Within DD-PBE0, a-In-Ga-Zn-O (In:Ga:Zn = 3:2:1) containing an O_i defect (site where it relaxes to a peroxide ion in the 0 charge state, with one O coordinated to In at 2.10 and 2.12 Å and the other to Zn at 2.18 Å and In at 2.21 Å) (remark: a learned potential made the glass; not checked against measurements, and a related check on crystals missed; a single hole may be bound too weakly; one site in one model; a lower form of another sort isn't counted) is found to have an acceptor level (0/1-) below Ec of 0.75 eV, a double acceptor level (1-/2-) below Ec of 1.63 eV, an acceptor ionization energy (0/1-) of 2.29 eV and a double acceptor level (1-/2-) above Ev of 1.41 eV.